{"formula": "Al₃BC₃", "sg": "No. 194", "xc": "HSE06", "calculated E_gap [eV]": 2.63}